Q: What does HSE06 give for orthorhombic Hf₄CN₃ [Pmmm]?
A: The elastic-constant Debye temperature TD is 547.7 K.

Task: estimate the PBEsol result for tetragonal Zr-Zn-Ga compound ZrZnGa₂ [P4/mmm].
Answer: elastic-constant Debye temperature TD 402.2 K

Task: estimate the PBEsol result for monoclinic WMoSiGe₃ [Cm].
Answer: elastic-constant Debye temperature TD 533.4 K

Q: What does PBEsol give for rhombohedral CsRbK₂ZnP₂ [R3m]?
A: The elastic-constant Debye temperature TD is 158.9 K.

Task: estimate the PBEsol result for hexagonal rubidium indium thallium selenide (RbIn₂TlSe₄) [P-6m2].
Answer: elastic-constant Debye temperature TD 195.9 K

Q: What does MACE-MPA-0 (machine-learned potential) give for orthorhombic iridium tungsten oxide (Ir₃WO₈) [Immm]?
A: The elastic-constant Debye temperature TD is 406.5 K.

Q: What does PBEsol give for ZnIn2GeO6 [R3]?
A: The elastic-constant Debye temperature TD is 437.7 K.

Q: What does WC give for Cs2SrH4 [I4/mmm]?
A: The elastic-constant Debye temperature TD is 204.3 K.

Task: estimate the PBEsol result for scheelite-type BaWO4 [I41/a] (started as C2/c).
Answer: elastic-constant Debye temperature TD 258.5 K

Task: estimate the PBEsol result for LuNbGe4 [Amm2] (remark: doubtful: it relaxed to a cell whose proportions differ from the given one's by over 8%).
Answer: elastic-constant Debye temperature TD 362.9 K

Task: estimate the PBEsol result for Ag2MgSnCl6 [R3].
Answer: elastic-constant Debye temperature TD 170.8 K

Task: estimate the PBEsol result for monoclinic Cu₂CdSiS₂Se₂ [C2].
Answer: elastic-constant Debye temperature TD 290.0 K